DFT results

Compound & Space group & System & Functional & Remark & Result \\
\hline
Sm(HCO$_2$)$_3$ & R3m, no. 160 & - & DFT (r2SCAN) & without LO-TO splitting & highest zone-center phonon 3052 cm⁻¹ \\
Ba3 Se7 Th1 & Imm2, no. 44 & conduction electrons & HSE06 with spin–orbit coupling & - & Seebeck coefficient at 900 K (doping 1e+18 per cm³) -632 μV/K; Seebeck coefficient at 900 K (doping 1e+19 per cm³) -433 μV/K; Seebeck coefficient at 900 K (doping 1e+20 per cm³) -236 μV/K; Seebeck coefficient at 900 K (doping 1e+21 per cm³) -46 μV/K \\
Ba5 Sr1 Te6 & C2/m, no. 12 & conduction electrons & HSE06 with spin–orbit coupling & - & Seebeck coefficient at 600 K (doping 1e+18 per cm³) -572 μV/K; Seebeck coefficient at 600 K (doping 1e+19 per cm³) -375 μV/K; Seebeck coefficient at 600 K (doping 1e+20 per cm³) -186 μV/K; Seebeck coefficient at 600 K (doping 1e+21 per cm³) -53 μV/K \\
ordered MoSe$_{0.5}$S$_{1.5}$ & P$\bar{6}$m2, no. 187 & - & r2SCAN with spin–orbit coupling & The undoped crystal's own electrons and holes change the coefficient by 10 μV/K or more up to 10¹⁹ per cm³ at 900 K, and the second set's often at heavier doping and lower temperature too. Those values hang on the gap, and on giving electrons and holes the same relaxation time. r2SCAN usually makes a gap too narrow & undoped Seebeck coefficient (a, 600 K) -235 μV/K; undoped Seebeck coefficient (a, 900 K) -163 μV/K \\